First-principles data

With HSE06 ΔSCF on HSE06+D3(BJ) geometries, we obtain for an O atom (bonded to 1 H at 0.97 Å and 1 Hf at 1.92 Å with an angle of 131°; 1.2 Å into the amorphous HfO2 from the interface) in a stack of single-layer WSe2 with an amorphous HfO2 overlayer (remark: atoms' shifts narrowly missed their lab check; one small model of the interface) an O 1s XPS peak shift towards higher binding energy from the average position inside the amorphous HfO2 of -0.21 eV.
Calculations on B migration by the interstitial mechanism in NiAl (space group Pm-3m) (under 1 bar each of B2H6 and H2, as if the solution stayed dilute and no compound formed) with r²SCAN + harmonic transition-state theory (remark: not checked against measurements; one hop wasn't confirmed by a DFT saddle, so a barrier may be higher; a lower path may have been missed) yield a log10 P (permeability in atoms/m/s, T = 100 °C) of -15.0, a log10 P (permeability in atoms/m/s, T = 400 °C) of 3.7 and a log10 P (permeability in atoms/m/s, T = 800 °C) of 12.5.
With HSE06 ΔSCF on r²SCAN geometries, we obtain for a Ga atom (with a share of the trapped electrons; neighbours O at 1.87, 1.89 and 1.96 Å; nearest metal In at 2.63 Å; 1.69 Å from the defect) at an O vacancy (charge 0; the missing O was bonded to 2 In and 1 Ga; nearest metals Ga at 1.7 Å, In at 1.9 Å, In at 2.7 Å, In at 3.5 Å and In at 3.6 Å) in non-crystalline InGaZnO4 (remark: not checked against measurements; a learned potential made the glass) a Ga 2p XPS binding energy shift vs. the mean over Ga atoms in the defect-free film of -0.66 eV.
Calculations on H in an interstitial position (H_i) in tungsten (W) (space group Im-3m, no. 229) (most favorable position, H 4-fold coordinated by W, with respect to H in gaseous H2) with PBEsol on rescaled r²SCAN geometries yield a solution energy without ZPE correction of 0.80 eV and a solution energy including r2SCAN zero-point energy of 0.93 eV.
With LAK + Boltzmann transport with a constant mean free path, we obtain for BaPd (space group Cmcm, no. 63) (r²SCAN geometry, a < c < b setting) (remark: the same calculation in r2SCAN missed its lab check; the mean Hall coefficient's sign depends on the scattering that is assumed; so anisotropic that a polycrystal's value can lie far from the mean) a 295 K ordinary Hall coeff. (low field, B along a, − for electrons, + for holes) of 29.8 ×10⁻¹⁰ m³/C, an ordinary RH at 295 K (H ∥ b, low-field limit, negative if electron-like) of 101 ×10⁻¹⁰ m³/C, a low-field ordinary Hall coeff. (295 K, B ∥ c, n-type negative) of -47.3 ×10⁻¹⁰ m³/C and a direction-averaged ordinary low-field Hall coefficient RH at 295 K (negative for electrons) of 27.9 ×10⁻¹⁰ m³/C.
Calculations on gaseous Ta(SH)2 (name: bis(sulfanyl)tantalum) with ωB97M-V//ωB97X-D3(BJ) (remark: not checked against measurements; a ground state's spin is unsure) yield a vertical ionization energy of 7.58 eV, an E(neutral) − E(anion) with both at the neutral equilibrium geometry of 1.13 eV, an adiabatic EA of 1.30 eV and a vertical detachment energy of the anion of 1.68 eV.
With r²SCAN+rVV10, we obtain for the reaction MoF6 → MoF5* + F* on OH-terminated amorphous TiO2 (4.1 OH nm⁻²) (A = 1.46 nm² per cell) (remark: this method missed its lab check on barriers; a lower path may exist; one patch of a glass that a learned potential made) an activation barrier from the adsorbed state of 0.56 eV and a transition-state energy relative to the separated reactants of -0.49 eV.
Calculations on the etch step (*Si)2SiBr2 + HBr(g) → (*Si)SiBr3 + *SiH (HBr breaking the Si-Si back bond; once the site has reacted with 1 HBr) on Si(100)-(2×1) passivated with one Br per dimer atom (two per dimer) (surface area of 1.18 nm² per cell) with RPBE//r²SCAN+rVV10 (remark: not checked against measurements; includes the strain of a crowded layer) yield an initial-state adsorption energy E_ads (negative values indicate binding) of 0.06 eV and a reaction energy relative to the separated reactants of 0.73 eV.
Calculations on zinc blende GaN co-doped with 8.33% Ca and 8.33% Si on the cation sites (σ = 0, single SQS configuration, Ga40Ca4Si4N48) with r²SCAN+rVV10 (remark: not checked against measurements) yield a total energy relative to the wurtzite structure of -4.2 meV per formula unit.
Calculations on Ga_Ge at the ISF on the (111) plane in germanium (Ge) (space group Fd-3m, no. 227) (defect charge 0, associated carrier present (high-doping regime), vs. its site in the bulk) with r²SCAN (VASP) (remark: not checked against measurements) yield an E_site at d = 0.4 Å from the fault center (hexagonal layer) of -0.035 eV, an E_site at d = 2.9 Å from the fault center (hexagonal layer) of -0.035 eV, a site energy ΔE in a cubic (ABC) stacking environment, 3.7 Å from the central plane of the planar defect of -0.024 eV and a site energy ΔE in a cubic (ABC) stacking environment, 10.3 Å from the central plane of the planar defect of -0.004 eV.
Calculations on a Ga atom (with a share of the trapped electrons; neighbours O at 1.84, 1.90 and 1.99 Å; nearest metal In at 2.82 Å; 1.6 Å from the defect) at an O vacancy holding one H (charge -1; as H on metal; the missing O was bonded to 4 In; nearest metals Ga at 1.6 Å, In at 2.2 Å, In at 2.3 Å, In at 2.6 Å and In at 3.7 Å) in amorphous indium-gallium oxide (3:1 In:Ga) with DFT (r2SCAN) (remark: not checked against measurements; a learned potential made the glass; it may ionize in a larger cell; metals trap two of the electrons, and in HSE06 such forms are almost never as stable as charge +1; without the cell's charged background, about 0.2 eV higher per unit of positive charge; with the core hole its sign may differ) yield an initial-state Ga 1s core-level binding energy shift relative to the Ga average in the defect-free film of 0.07 eV and a defect-induced initial-state shift in the Ga 1s binding energy of the same atom of 0.04 eV.
Calculations on the gas-phase reaction CuCl(NCMe) → CuCl + MeCN (NCMe: acetonitrile) with ωB97M-V//PBE0-D3(BJ) (remark: this method missed its lab check; unsure, as CCSD(T) disagrees) yield a reaction enthalpy for bond cleavage at 298 K of 159.5 kJ mol⁻¹, a reaction Gibbs energy, ΔrG, at T = 298 K and p = 1 bar of 116 kJ mol⁻¹, a reaction Gibbs energy, ΔrG, at T = 500 K and p = 1 bar of 85 kJ mol⁻¹ and a reaction Gibbs energy, ΔrG, at T = 700 K and p = 1 bar of 55 kJ mol⁻¹.
Calculations on the electron-impact fragmentation of TiHCl gas into the cation TiH⁺ and the atomic anion Cl⁻ with PBE0-D3(BJ)//ωB97X-D3(BJ) (remark: not checked against measurements) yield a thermochemical reaction threshold ΔE(0 K) of 7.97 eV.
Calculations on the gas-phase dissociation SeCl(OMe) → Se(OMe) + Cl with PBE0-D3(BJ)//ωB97X-D3(BJ) (remark: not checked against measurements) yield an energy required to break the bond at T = 0 K of 2.69 eV.
With DFT (LDA), we obtain for aluminum and tantalum co-doped HfO2, monoclinic P21/c polymorph, 3.12% and 3.12% of cation sites respectively (σ = 0, single SQS configuration, Hf30AlTaO64) (remark: not checked against measurements) an E − E_Pca2_1 of -53.0 meV per formula unit.
With HSE06 (relaxed in HSE06), we obtain for N on O's site in amorphous In-Ga-Zn oxide (In:Ga:Zn = 2:1:1) (at an O site originally bonded to Ga at 1.83 Å, Ga at 1.88 Å, In at 2.12 Å, Fermi level at the conduction band minimum, against ½N2 and ½O2) (remark: a learned potential made the glass; not checked against measurements, and a related check on crystals missed; one site in one model) an E_form, charge state +1 of 5.31 eV, an E_form, charge state 0 of 4.73 eV and an E_form, charge state -1 of 3.89 eV.
With CCSD(T)//PBE0-D3(BJ), we obtain for the gas-phase reaction SiH2(NEt2)2 + NH3 → SiH2(NH2)(NEt2) + HNEt2 (remark: not checked against measurements) a reaction enthalpy at 298 K of 3.0 kJ mol⁻¹.
Calculations on the reaction Hf(NMe2)4 → HfC8H24N4(H)* (in which the surface's O-H bond parts, with what it took from the surface in brackets; Hf(NMe2)4 = tetrakis(dimethylamido)hafnium) at a full inhibitor layer of (dimethylamino)trimethylsilane (bound by SiMe3(NMe2) + H* → SiC3H9* + C2H7N; 2.5 per nm²), less one molecule per cell, on OH-terminated amorphous HfO2 (6.7 OH nm⁻²) (A = 1.19 nm² per cell) with r²SCAN+rVV10 (remark: not checked against measurements; from a constrained structure, not a true saddle; one patch of a glass that a learned potential made) yield a transition-state energy relative to the separated reactants of -0.86 eV, an activation barrier from the adsorbed state of 0.18 eV and a transition-state destabilization by the inhibitor (positive if raised), inhibited minus uninhibited surface at their respective best sites of 1.59 eV.
Calculations on electron ionization of gaseous GeH(SiH3) with neutral loss of GeH to leave SiH3⁺ and 2 free electrons with PBE0-D3(BJ)//ωB97X-D3(BJ) (remark: not checked against measurements) yield a thermochemical reaction threshold ΔE(0 K) of 10.63 eV.
With DFT (r2SCAN), we obtain for an In atom (bonded to 5 O and 1 H; to 6 O without the defect; 1.97 Å from the defect) at an O vacancy holding two H (charge +2; as one H on metal and a hydroxyl; the missing O was bonded to 1 In and 2 Ga; nearest metals Ga at 2.0 Å, In at 2.0 Å, Ga at 2.5 Å, Zn at 3.5 Å and Ga at 3.5 Å) in amorphous In-Ga-Zn-O (In:Ga:Zn = 2:3:1) (remark: such values missed their lab check, which had only other elements; a learned potential made the glass) a quadrupole coupling constant C_Q of ¹¹⁵In of 210 MHz and an EFG asymmetry parameter η of 0.48.
With DFT (r2SCAN), we obtain for a Zn atom (bonded to 6 O; to 4 O without the defect; 2.42 Å from the defect) at interstitial H (charge +1; as a hydroxyl; nearest metals Zn at 2.4 Å, In at 2.5 Å, Ga at 2.6 Å, Ga at 2.9 Å and In at 2.9 Å) in amorphous In-Ga-Zn-O (In:Ga:Zn = 3:1:2) (remark: such values missed their lab check; a learned potential made the glass; includes a lasting rearrangement of the glass; the sign means little, as η is near 1) a ⁶⁷Zn NMR quadrupolar coupling parameter C_Q of -18.1 MHz and an EFG asymmetry parameter η of 0.98.
With ωB97M-V/SMD//B3LYP-D4, we obtain for the aqueous cleavage of the Si-O bond of Si(OH)3-OPO(OH)2 (a cluster model of phosphosilicate glass) by HF with H3O⁺ (with 3 extra water molecules treated explicitly, 1 mol L⁻¹ preassembled etchant, via an associative pathway) (remark: this method missed its lab check) a gas-phase electronic term ΔE‡_gas of the Gibbs energy of activation at 25 °C of -110.4 kJ mol⁻¹, a continuum solvation contribution to the Gibbs energy of activation at 25 °C of 65.9 kJ mol⁻¹, a zero-point energy contribution to the Gibbs free energy of activation at 25 °C of 15.9 kJ mol⁻¹, a thermal enthalpy correction to ΔG‡ (excluding ZPE) at 25 °C of -4.4 kJ mol⁻¹ and an entropic contribution (−TΔS‡) to the Gibbs free energy of activation at 25 °C of 64.8 kJ mol⁻¹.
Calculations on the surface reaction SiFN(CH3)2_ads → N(CH3)2_ads + SiF_ads on C54 TiSi2(111), Si termination with rev-vdW-DF2 (remark: not checked against measurements) yield a ΔEr (each adsorbed species calculated separately) of 0.16 eV.
Calculations on the gas-phase reaction MoOBr4 → MoBr4 + O with ωB97M-V//PBE0-D3(BJ) (remark: not checked against measurements; unsure, as CCSD(T) disagrees) yield a reaction enthalpy at 298 K of 414.3 kJ mol⁻¹.
Calculations on a surface Si atom (bonded to 4 Ni and Si, and to O of the adsorbate; level with the adsorbate-free surface's top heavy atom) beside reacted MoOCl4 (split into Cl3MoO (on Ni and Si) and Cl (on Si)) on clean NiSi(010) surface (indexed in Pnma with b as the shortest axis) (adsorption density 0.89 nm⁻²) with r²SCAN on r²SCAN+rVV10 geometries (remark: the thin slab distorts; the surface is metastable, as it has a lower form; other products may be lower) yield a Si Bader charge (ground state) of 1.02 e and a QTAIM charge of Si in the presence of the core hole, including the hole's charge of 0.38 e.
Calculations on gaseous Ge(CH2SiMe3)Cl3⁺ (doublet, cation of: trichloro(trimethylsilylmethyl)germane) with ωB97X-D3(BJ) yield a Ge–C distance (center to ligand) of 1.949 Å, a shortest centre–ligand Ge–Cl bond distance of 2.094 Å, a longest Ge–Cl distance from the central atom to a ligand of 2.139 Å, a minimum bond angle θ(C–Ge–Cl) of 105 degrees, a largest C–Ge–Cl bond angle of 113 degrees and a smallest ∠(Cl–Ge–Cl) of 108 degrees.
Calculations on a substitutional Au impurity at the Mg site (AuMg) in B1 magnesium oxide (defect density 1e20 cm-3, +1 charge state, 2 unpaired spins, 300 K, BTE-RTA, electron-phonon scattering not included) with PBEsol (partly with r²SCAN force constants) + T-matrix and Boltzmann transport (remark: the same calculation in r2SCAN missed its lab check on dopants that give free carriers; the defect's scattering is probably a little low; leaves out scattering by the defect's spin or reorientation) yield a cut-off frequency below which phonon modes account for 50% of the lattice heat conduction of 7.1 THz and a phonon MFP Λ at κ_cum/κL = 50% of 19 nm.
With rev-vdW-DF2//r²SCAN+rVV10, we obtain for the reaction Co(CO)3(NO) → Co(CO)2(NO)* + CO on SiOCH model surface of methylated a-SiO2 (2.8 Si-CH3/nm², 1.4 OH/nm²) (A = 1.45 nm² per cell) (remark: not checked against measurements; one patch of a glass that a learned potential made; the slab may have a lower form) a reaction energy to the adsorbed products, relative to the separated reactants of 0.72 eV, a reaction energy including product desorption, relative to the separated reactants of 1.11 eV and an energy cost of desorbing the volatile by-product of 0.39 eV.
Calculations on cyclo[CH2CH2CH2CH2CH2]* → cyclo[CH2CH2CH2CH2CH]* + H* on Ru(0001) with RPBE//rev-vdW-DF2 (remark: the reactant is unbound in this method, so this means little) yield a reaction barrier measured from the adsorbed reactant of 0.81 eV.
With DFT (r2SCAN), we obtain for silicon-doped ZrO2, monoclinic P21/c polymorph, 6.25% cation-site doping (in-plane lattice fixed to the polar phase's (111) plane at +2% biaxial strain, most stable orientation of this phase, one Zr30Si2O64 special quasirandom structure) (remark: not checked against measurements) a shortest edge length of the pseudo-cubic unit cell of 4.991 Å, an intermediate pseudocubic lattice parameter of 5.212 Å and a long-axis lattice parameter of the pseudocubic cell of 5.292 Å.
With hybrid DFT (HSE06), we obtain for MoPt2 (space group Immm, no. 71) (remark: not checked against measurements; the lattice has imaginary phonons at 295 K in one or more functionals) a ballistic conductance per unit area across the (001) plane of 0.571 ×10¹⁵ S/m², a ballistic conductance per unit area across the (100) plane of 1.20 ×10¹⁵ S/m², a ballistic conductance per unit area across the (010) plane of 0.760 ×10¹⁵ S/m², a ballistic conductance per unit area across the (110) plane of 1.07 ×10¹⁵ S/m², a ballistic conductance per unit area across the (101) plane of 1.16 ×10¹⁵ S/m² and a ballistic conductance per unit area across the (011) plane of 0.722 ×10¹⁵ S/m².
With r²SCAN+rVV10//rev-vdW-DF2, we obtain for the adsorbed-state conversion of Ti(NH2)Cl2 into Ti(HCl)(NH)Cl on (100)-oriented TiN with nitrogen/titanium surface termination (remark: the same calculation in rev-vdW-DF2 missed its lab check) a reaction barrier measured from the adsorbed reactant of 2.65 eV.